rev-vdW-DF2 run on N2H4* on NH-precovered Ir(111), 3.9 NH nm⁻², slab cell with a surface area of 1.03 nm² (remark: the layer has a lower arrangement that the search missed; the search may have missed a lower arrangement of the layer) finished: closest N(ads)–Ir(surf) contact = 2.15 Å, adsorbate N–H bond length = 1.03 Å, N–N bond length in the adsorbate = 1.45 Å